1. a-InGaZnO4 at a low density of 5.24 g/cm³, O atom (bonded to 1 In, 2 Ga and 1 Zn; 3.69 Å from the defect) at an O vacancy (charge 0; the missing O was bonded to 1 Ga and 2 Zn; nearest metals Zn at 1.4 Å, Zn at 1.6 Å, Ga at 1.6 Å, Zn at 3.5 Å and Ga at 3.6 Å): r2SCAN meta-GGA (remark: not checked against measurements; a learned potential made the glass; with the core hole its sign may differ) initial-state O 1s core-level shift (CLS) from the mean O binding energy in the defect-free film -0.15 eV, initial-state O 1s core-level binding energy shift relative to the same atom in the defect-free structure 0.00 eV